## a free-standing (100) film of 6 cation layers cut from polar orthorhombic (Pca21) HfO2, polar axis c, with 4 H2O taken up on each face per 25 Å² cell
r²SCAN+rVV10 results
remark: not checked against measurements; some molecules are loosely bound and turn easily; sensitive to the arrangement of H
magnitude of the difference between its faces' vacuum levels: 0.01 eV
change in ionisation energy from the bare film (from the bulk band edge, mean of both faces): -2.40 eV

## isolated slab with 6 metal-atom layers built from bulk antipolar Pbca ZrO2 in the (001) orientation, hkl in the 10.1 × 5.3 × 5.1 Å cell setting, 2 H2O/53 Å² adsorbed on each face
r²SCAN on r²SCAN+rVV10 geometries results
remark: not checked against measurements; sensitive to the arrangement of H
magnitude of the difference between its faces' vacuum levels: 0.00 eV

## free-standing (101) slab of tetragonal (P42/nmc) Hf0.5Zr0.5O2 with 5 cation layers, hkl relative to a 3.6 Å × 3.6 Å × 5.2 Å cell, alternating Hf and Zr cation planes, each surface covered with 3 HCl per 45 Å² cell
r²SCAN on r²SCAN+rVV10 geometries results
remark: not checked against measurements; it may have no barrier to the lower form; sensitive to the arrangement of H; only metastable
magnitude of the difference between its faces' vacuum levels: 0.37 eV